Simulation summary

Task: estimate the r²SCAN result for Li2Ni3Si (R-3m, No. 166).
Answer: lowest optical phonon frequency at Γ (imaginary shown as negative) 127.1 1/cm

Task: estimate the HSE06 result for ScPd5Sb (P4/mmm, No. 123).
Answer: lowest optical phonon frequency at Γ (imaginary shown as negative) 100.6 1/cm

Task: estimate the PBEsol result for IrSiSe (P21/c).
Answer: lowest optical phonon frequency at Γ (imaginary shown as negative) 105.4 1/cm

Task: estimate the PBEsol result for Ca2In3GaTe8 (Pm) (+1.2% biaxial strain in the (010) plane).
Answer: lowest optical phonon frequency at Γ (imaginary shown as negative) 26.38 1/cm

Task: estimate the HSE06+D3(BJ) result for In2Se5S (P1, No. 1) (+2% uniaxial strain along [001]).
Answer: lowest optical phonon frequency at Γ (imaginary shown as negative) 38.15 1/cm

Task: estimate the PBEsol+D3 result for germanium(IV) fluoride (I-43m, No. 217).
Answer: lowest optical phonon frequency at Γ (imaginary shown as negative) 118.3 1/cm

Task: estimate the r²SCAN+rVV10 result for CoSF (P3m1, No. 156).
Answer: lowest optical phonon frequency at Γ (imaginary shown as negative) 251.3 1/cm

Task: estimate the N12 result for KAgO2 (Pmmm, No. 47).
Answer: lowest optical phonon frequency at Γ (imaginary shown as negative) 100.5 1/cm